First-principles data

Within PET-OMAD-S (machine-learned potential), Mo3Nb (space group Fm-3m, #225) is found to have a G_VRH of 81.74 GPa, an E_Hill of 219.6 GPa, a maximum phonon frequency at Γ (simulation cell) of 233.3 cm-1, a mixing energy relative to Mo and Nb in the Im-3m structure of -78.30 meV/atom, a ν (Hill average) of 0.343 and a longitudinal wave velocity of the polycrystalline aggregate of 5.848 km/s.

NaH (space group Fm-3m) was studied in PBEsol, where its G_VRH equals 20.44 GPa, its E_Hill equals 47.81 GPa, its elastic constant C11 equals 47.80 GPa, its elastic constant C12 equals 12.29 GPa and its elastic constant C44 equals 22.45 GPa.

ordered Mg2Si0.25Ge0.75 (space group Pm-3m, #221) was studied in PET-OMAD-S (machine-learned potential), where its G_VRH equals 37.16 GPa, its E_Hill equals 89.33 GPa, its maximum phonon frequency at Γ (simulation cell) equals 313.7 cm-1, its mixing energy relative to Mg2Si and Mg2Ge in the Fm-3m structure equals 0.353 meV/atom, its ν (Hill average) equals 0.202 and its longitudinal wave velocity of the polycrystalline aggregate equals 5.902 km/s.

Within LDA, Zn4Li4PN3 (space group P-43m, #215) is found to have a G_VRH of 68.76 GPa, an E_Hill of 172.0 GPa, a maximum phonon frequency at Γ (simulation cell) of 587.4 cm-1, a mixing energy relative to LiZnP and LiZnN in the F-43m structure of 107.0 meV/atom, a ν (Hill average) of 0.251 and a longitudinal wave velocity of the polycrystalline aggregate of 6.593 km/s.